W2S3Se, ultrathin sheet by r2SCAN => theoretical smallest direct gap 1.988 eV
yttria in R-3c, ε_biax = +1.5% in the (0001) plane by RPBE => theoretical smallest direct gap 4.470 eV [lab value: unstrained Y2O3 (Ia-3): band gap 5.6 eV (approximate value)]